First-principles data

| compound | symmetry | functional | result |
|---|---|---|---|
| CmIr3P | I4mm | r2SCAN | electrons per atom (filled shells, P 3p) 3.3; band centre from the Fermi level (filled shells, P 3p) -5.71 eV |
| Ag5IrLa6 | Cmmm, orthorhombic | r2SCAN | electrons per atom (filled shells, La 5d) 2.3; band centre from the Fermi level (filled shells, La 5d) -1.89 eV; electrons per atom (filled shells, La 4f) 0.2; band centre from the Fermi level (filled shells, La 4f) -1.72 eV; electrons per atom (filled shells, Ir 5d) 8.0; band centre from the Fermi level (filled shells, Ir 5d) -2.51 eV |
| C14H12N2O3S | P-1, triclinic | r2SCAN+rVV10 | electrons per atom (filled shells, N 2p) 3.4; band centre from the valence band top (filled shells, N 2p) -5.33 eV; electrons per atom (filled shells, S 3p) 1.4; band centre from the valence band top (filled shells, S 3p) -8.24 eV |
| C16H12I2N4O2 | P-1, triclinic | r2SCAN+rVV10 | electrons per atom (filled shells, C 2p) 2.7; band centre from the valence band top (filled shells, C 2p) -5.57 eV; electrons per atom (filled shells, H 1s) 0.6; band centre from the valence band top (filled shells, H 1s) -6.78 eV; electrons per atom (filled shells, O 2p) 4.6; band centre from the valence band top (filled shells, O 2p) -4.99 eV |
| CuCoTi2 | P4/mmm, tetragonal | r2SCAN | electrons per atom (filled shells, Ti 3d) 3.0; band centre from the Fermi level (filled shells, Ti 3d) -2.04 eV; electrons per atom (filled shells, Co 3d) 7.7; band centre from the Fermi level (filled shells, Co 3d) -2.78 eV; electrons per atom (filled shells, Cu 3d) 9.6; band centre from the Fermi level (filled shells, Cu 3d) -3.54 eV |
| ZnRuNiZr | Pmmm, orthorhombic | r2SCAN | electrons per atom (filled shells, Zr 4d) 3.2; band centre from the Fermi level (filled shells, Zr 4d) -3.12 eV; electrons per atom (filled shells, Ni 3d) 8.9; band centre from the Fermi level (filled shells, Ni 3d) -2.17 eV; electrons per atom (filled shells, Ru 4d) 7.6; band centre from the Fermi level (filled shells, Ru 4d) -2.53 eV |
| Mo2GdFrO8 | P2/c, monoclinic | r2SCAN+U | electrons per atom (filled shells, O 2p) 4.8; band centre from the valence band top (filled shells, O 2p) -1.97 eV |
| C8H7Co2O6P | Cc, monoclinic | r2SCAN+rVV10 | electrons per atom (filled shells, Co 3d) 7.2; band centre from the valence band top (filled shells, Co 3d) -2.22 eV; electrons per atom (filled shells, H 1s) 0.6; band centre from the valence band top (filled shells, H 1s) -6.53 eV; electrons per atom (filled shells, C 2p) 2.6; band centre from the valence band top (filled shells, C 2p) -5.67 eV |
| Mg4Ag3KF12 | Im-3, cubic | r2SCAN | electrons per atom (filled shells, K 3p) 6.0; band centre from the valence band top (filled shells, K 3p) -11.32 eV; electrons per atom (filled shells, Ag 4d) 10; band centre from the valence band top (filled shells, Ag 4d) -0.69 eV; electrons per atom (filled shells, F 2p) 5.8; band centre from the valence band top (filled shells, F 2p) -3.64 eV |
| Na2Pb3ThTe6 | C2/m | r2SCAN+rVV10 | electrons per atom (filled shells, Pb 6s) 2.0; band centre from the valence band top (filled shells, Pb 6s) -7.36 eV; electrons per atom (filled shells, Pb 6p) 1.7; electrons per atom (filled shells, Th 6d) 2.4; electrons per atom (filled shells, Th 5f) 0.6; band centre from the valence band top (filled shells, Th 5f) -1.12 eV |
| FePt6Zn | P4/mmm | r2SCAN | electrons per atom (filled shells, Fe 3d) 6.4; band centre from the Fermi level (filled shells, Fe 3d) -4.17 eV; electrons per atom (filled shells, Pt 5d) 9.0; band centre from the Fermi level (filled shells, Pt 5d) -3.53 eV; electrons per atom (filled shells, Zn 3d) 10; band centre from the Fermi level (filled shells, Zn 3d) -7.22 eV |
| Zr4GaN2S | P-6m2, hexagonal | r2SCAN | electrons per atom (filled shells, N 2p) 4.0; band centre from the Fermi level (filled shells, N 2p) -5.55 eV; electrons per atom (filled shells, S 3p) 4.6; band centre from the Fermi level (filled shells, S 3p) -5.65 eV |